Calculated properties

Task: estimate the HSE06 with spin–orbit coupling result for the junction between In0.5Ga0.5As0.9375Sb0.0625 and AlAs0.375Sb0.625 (substrate: InP(001)).
Answer: electron barrier from In0.5Ga0.5As0.9375Sb0.0625 into AlAs0.375Sb0.625 0.892 eV, hole barrier from In0.5Ga0.5As0.9375Sb0.0625 into AlAs0.375Sb0.625 -0.0413 eV, calculated band gap Eg of In0.5Ga0.5As0.9375Sb0.0625 0.562 eV and calculated band gap Eg of AlAs0.375Sb0.625 1.41 eV

Task: estimate the r2SCAN+rVV10 result for Pnma Ir2Si (001) on a Pnma Ca2GeO4 (010) substrate (remark: this method failed a lab check: work of separation).
Answer: work per unit area to separate the interface into two free surfaces 1.22 J/m^2